First-principles data

Formula & Space group & Functional & Result \\
\hline
VNICl3 & P-1 & r2SCAN+U+rVV10 & number of electrons in occupied 3p states per Cl atom 5.4; barycentre of the filled part of the Cl 3p band referenced to the valence band edge E$_{v}$ -2.63 eV \\
Fe1 Ge2 Hf2 & #12 & DFT (r2SCAN) & number of electrons in occupied 4p states per Ge atom 3.1; barycentre of the filled part of the Ge 4p band referenced to the Fermi energy -3.85 eV \\
Cu2 O4 Zn1 & #88 & DFT (r2SCAN) & number of electrons in occupied 3d states per Cu atom 9.0; barycentre of the filled part of the Cu 3d band referenced to the valence band edge E$_{v}$ -3.21 eV; number of electrons in occupied 3d states per Zn atom 9.9; barycentre of the filled part of the Zn 3d band referenced to the valence band edge E$_{v}$ -5.40 eV; number of electrons in occupied 2p states per O atom 5.1; barycentre of the filled part of the O 2p band referenced to the valence band edge E$_{v}$ -3.67 eV \\
Cd1 Co2 F8 Sr1 & #65 & r2SCAN+U & number of electrons in occupied 4d states per Cd atom 10; barycentre of the filled part of the Cd 4d band referenced to the valence band edge E$_{v}$ -6.51 eV; number of electrons in occupied 3d states per Co atom 7.1; barycentre of the filled part of the Co 3d band referenced to the valence band edge E$_{v}$ -2.14 eV; number of electrons in occupied 2p states per F atom 5.8; barycentre of the filled part of the F 2p band referenced to the valence band edge E$_{v}$ -3.54 eV \\
Sc6Ni16Ge7 & Fm-3m & DFT (r2SCAN) & number of electrons in occupied 3d states per Sc atom 1.9; barycentre of the filled part of the Sc 3d band referenced to the Fermi energy -2.21 eV; number of electrons in occupied 3d states per Ni atom 8.9; barycentre of the filled part of the Ni 3d band referenced to the Fermi energy -2.10 eV; number of electrons in occupied 4s states per Ge atom 1.4; barycentre of the filled part of the Ge 4s band referenced to the Fermi energy -9.98 eV \\
Nb3 O13 Sb3 & #8 & DFT (r2SCAN) & number of electrons in occupied 4d states per Nb atom 2.5; barycentre of the filled part of the Nb 4d band referenced to the valence band edge E$_{v}$ -3.76 eV; number of electrons in occupied 5s states per Sb atom 1.2; barycentre of the filled part of the Sb 5s band referenced to the valence band edge E$_{v}$ -6.11 eV; number of electrons in occupied 5p states per Sb atom 1.3; barycentre of the filled part of the Sb 5p band referenced to the valence band edge E$_{v}$ -3.64 eV \\
CaMg4Ge2 & P42/mnm & DFT (r2SCAN) & number of electrons in occupied 4s states per Ge atom 1.8; barycentre of the filled part of the Ge 4s band referenced to the Fermi energy -8.60 eV; number of electrons in occupied 4p states per Ge atom 4.4; barycentre of the filled part of the Ge 4p band referenced to the Fermi energy -2.48 eV \\
Ga1 Nb2 Ni3 & #194 & DFT (r2SCAN) & number of electrons in occupied 4p states per Ga atom 2.6; barycentre of the filled part of the Ga 4p band referenced to the Fermi energy -3.58 eV \\
As3 Cs2 Mo3 & #187 & r2SCAN+rVV10 & number of electrons in occupied 4p states per As atom 3.9; barycentre of the filled part of the As 4p band referenced to the Fermi energy -2.47 eV \\
H3 K2 Rb1 & #71 & DFT (r2SCAN) & number of electrons in occupied 4p states per Rb atom 6.0; barycentre of the filled part of the Rb 4p band referenced to the valence band edge E$_{v}$ -10.31 eV; number of electrons in occupied 3p states per K atom 6.0; barycentre of the filled part of the K 3p band referenced to the valence band edge E$_{v}$ -13.03 eV; number of electrons in occupied 1s states per H atom 1.6; barycentre of the filled part of the H 1s band referenced to the valence band edge E$_{v}$ -0.37 eV \\
Bi1 Cs3 O4 & #2 & DFT (r2SCAN) & number of electrons in occupied 5p states per Cs atom 5.9; barycentre of the filled part of the Cs 5p band referenced to the valence band edge E$_{v}$ -7.18 eV; number of electrons in occupied 6s states per Bi atom 1.0; barycentre of the filled part of the Bi 6s band referenced to the valence band edge E$_{v}$ -8.08 eV; number of electrons in occupied 6p states per Bi atom 1.2; barycentre of the filled part of the Bi 6p band referenced to the valence band edge E$_{v}$ -2.90 eV \\
Ca3 La2 Sn4 & #14 & DFT (r2SCAN) & number of electrons in occupied 5p states per Sn atom 3.5; barycentre of the filled part of the Sn 5p band referenced to the valence band edge E$_{v}$ -1.67 eV \\
Sr6Ag2O & P21/c & DFT (r2SCAN) & number of electrons in occupied 4d states per Ag atom 9.9; barycentre of the filled part of the Ag 4d band referenced to the Fermi energy -5.03 eV; number of electrons in occupied 2p states per O atom 5.4; barycentre of the filled part of the O 2p band referenced to the Fermi energy -4.32 eV \\
Pd3AuGa4 & R3 & DFT (r2SCAN) & number of electrons in occupied 4p states per Ga atom 2.1; barycentre of the filled part of the Ga 4p band referenced to the Fermi energy -4.51 eV \\
Cl9 Rb1 W3 & #147 & r2SCAN+U & number of electrons in occupied 4p states per Rb atom 6.0; barycentre of the filled part of the Rb 4p band referenced to the valence band edge E$_{v}$ -9.64 eV; number of electrons in occupied 5d states per W atom 4.5; barycentre of the filled part of the W 5d band referenced to the valence band edge E$_{v}$ -2.87 eV; number of electrons in occupied 3p states per Cl atom 5.4; barycentre of the filled part of the Cl 3p band referenced to the valence band edge E$_{v}$ -2.95 eV \\
Pd3Au2 & P21/m & DFT (r2SCAN) & number of electrons in occupied 4d states per Pd atom 9.4; barycentre of the filled part of the Pd 4d band referenced to the Fermi energy -2.01 eV; number of electrons in occupied 5d states per Au atom 9.7; barycentre of the filled part of the Au 5d band referenced to the Fermi energy -3.80 eV \\
C$_{20}$H$_{22}$N$_{2}$O$_{10}$ & #2 & r2SCAN+rVV10 & number of electrons in occupied 2p states per N atom 3.4; barycentre of the filled part of the N 2p band referenced to the valence band edge E$_{v}$ -6.41 eV \\
Nb1 Ni1 Pt1 Ta1 & #99 & DFT (r2SCAN) & number of electrons in occupied 5d states per Pt atom 8.8; barycentre of the filled part of the Pt 5d band referenced to the Fermi energy -4.26 eV \\
K3Pu2O5F2 & P-1 & r2SCAN+U & number of electrons in occupied 3p states per K atom 6.0; barycentre of the filled part of the K 3p band referenced to the valence band edge E$_{v}$ -12.78 eV; number of electrons in occupied 6d states per Pu atom 1.5; barycentre of the filled part of the Pu 6d band referenced to the valence band edge E$_{v}$ -3.42 eV; number of electrons in occupied 5f states per Pu atom 4.7; barycentre of the filled part of the Pu 5f band referenced to the valence band edge E$_{v}$ -1.65 eV \\
Cu3 Ir2 Zn4 & #12 & DFT (r2SCAN) & number of electrons in occupied 5d states per Ir atom 8.6; barycentre of the filled part of the Ir 5d band referenced to the Fermi energy -2.45 eV; number of electrons in occupied 3d states per Cu atom 9.8; barycentre of the filled part of the Cu 3d band referenced to the Fermi energy -3.02 eV; number of electrons in occupied 3d states per Zn atom 10; barycentre of the filled part of the Zn 3d band referenced to the Fermi energy -7.43 eV \\
Sc2Nb & C2/m & DFT (r2SCAN) & number of electrons in occupied 3d states per Sc atom 1.8; barycentre of the filled part of the Sc 3d band referenced to the Fermi energy -1.11 eV; number of electrons in occupied 4d states per Nb atom 4.5; barycentre of the filled part of the Nb 4d band referenced to the Fermi energy -1.46 eV \\
Fe2 Ni8 Rh1 & #12 & DFT (r2SCAN) & number of electrons in occupied 3d states per Fe atom 6.6; barycentre of the filled part of the Fe 3d band referenced to the Fermi energy -3.51 eV; number of electrons in occupied 3d states per Ni atom 8.8; barycentre of the filled part of the Ni 3d band referenced to the Fermi energy -2.27 eV; number of electrons in occupied 4d states per Rh atom 8.4; barycentre of the filled part of the Rh 4d band referenced to the Fermi energy -3.14 eV \\
C$_{20}$H$_{14}$CdO$_{10}$ & #2 & r2SCAN+rVV10 & number of electrons in occupied 2p states per O atom 4.7; barycentre of the filled part of the O 2p band referenced to the valence band edge E$_{v}$ -3.68 eV \\
Al10 Pd2 Sr1 & #63 & DFT (r2SCAN) & number of electrons in occupied 4d states per Pd atom 9.3; barycentre of the filled part of the Pd 4d band referenced to the Fermi energy -4.76 eV; number of electrons in occupied 3p states per Al atom 2.2; barycentre of the filled part of the Al 3p band referenced to the Fermi energy -4.26 eV \\
C4H6AgN3 & I-42d & r2SCAN+rVV10 & number of electrons in occupied 1s states per H atom 0.6; barycentre of the filled part of the H 1s band referenced to the valence band edge E$_{v}$ -5.88 eV \\
C3 Ga3 Ti4 Zr2 & #15 & DFT (r2SCAN) & number of electrons in occupied 4d states per Zr atom 2.9; barycentre of the filled part of the Zr 4d band referenced to the Fermi energy -2.65 eV; number of electrons in occupied 3d states per Ti atom 2.8; barycentre of the filled part of the Ti 3d band referenced to the Fermi energy -2.40 eV; number of electrons in occupied 4s states per Ga atom 1.1; barycentre of the filled part of the Ga 4s band referenced to the Fermi energy -6.53 eV \\
Fe3 Ir1 La4 Si4 & #115 & DFT (r2SCAN) & number of electrons in occupied 5d states per La atom 2.4; barycentre of the filled part of the La 5d band referenced to the Fermi energy -2.08 eV; number of electrons in occupied 4f states per La atom 0.2; barycentre of the filled part of the La 4f band referenced to the Fermi energy -1.76 eV; number of electrons in occupied 3d states per Fe atom 6.8; barycentre of the filled part of the Fe 3d band referenced to the Fermi energy -2.12 eV \\
Ce2 O9 P2 & #64 & DFT (r2SCAN) & number of electrons in occupied 2p states per O atom 4.8; barycentre of the filled part of the O 2p band referenced to the valence band edge E$_{v}$ -2.23 eV \\
La2Au3Al4Sb & P-4m2 & DFT (r2SCAN) & number of electrons in occupied 3p states per Al atom 2.2; barycentre of the filled part of the Al 3p band referenced to the Fermi energy -3.33 eV; number of electrons in occupied 5s states per Sb atom 1.5; barycentre of the filled part of the Sb 5s band referenced to the Fermi energy -10.18 eV; number of electrons in occupied 5p states per Sb atom 3.4; barycentre of the filled part of the Sb 5p band referenced to the Fermi energy -4.29 eV \\
F7 Sc2 Tl1 & #65 & DFT (r2SCAN) & number of electrons in occupied 6s states per Tl atom 1.9; barycentre of the filled part of the Tl 6s band referenced to the valence band edge E$_{v}$ -1.32 eV; number of electrons in occupied 6p states per Tl atom 0.3; barycentre of the filled part of the Tl 6p band referenced to the valence band edge E$_{v}$ -3.25 eV; number of electrons in occupied 3d states per Sc atom 1.0; barycentre of the filled part of the Sc 3d band referenced to the valence band edge E$_{v}$ -3.81 eV \\
In1 Li1 O2 & #141 & DFT (r2SCAN) & number of electrons in occupied 5s states per In atom 0.5; barycentre of the filled part of the In 5s band referenced to the valence band edge E$_{v}$ -4.66 eV; number of electrons in occupied 5p states per In atom 0.8; barycentre of the filled part of the In 5p band referenced to the valence band edge E$_{v}$ -2.94 eV; number of electrons in occupied 2p states per O atom 5.1; barycentre of the filled part of the O 2p band referenced to the valence band edge E$_{v}$ -1.74 eV \\
Ta1 Te8 V3 & #166 & r2SCAN+rVV10 & number of electrons in occupied 5d states per Ta atom 3.9; barycentre of the filled part of the Ta 5d band referenced to the Fermi energy -2.97 eV; number of electrons in occupied 3d states per V atom 3.9; barycentre of the filled part of the V 3d band referenced to the Fermi energy -1.67 eV; number of electrons in occupied 5s states per Te atom 1.8; barycentre of the filled part of the Te 5s band referenced to the Fermi energy -11.18 eV \\